Q: What does DFT (r2SCAN) give for Cu_i at the 30° Sb-core Shockley partial in GaSb (F-43m) (Burgers vector 1/6⟨112⟩, line along ⟨110⟩, glide plane (111), core structure: glide set, with its core atoms paired along the line, one defect per 17.3 Å of line)?
A: The distance from Cu to its nearest atom (at the core, charge -1) is 2.48 Å, the Löwdin charge of Cu (at the core, charge -1) is 0.64 e, the distance of its best site from the core's centre (charge -1) is 1.5 Å and the excess Voronoi volume of its best site in the clean core (charge -1) is 3.4 %.